Computed values

| compound | symmetry | functional | remark | alloy formation enthalpy from the C2/m parent compounds Li2SnI4 and Li2PbI4 [meV per atom] |
|---|---|---|---|---|
| lithium tin lead iodide (Li4SnPbI8) | P-1 | N12 | doubtful: it includes the strain energy of another functional's geometry | 0.183 |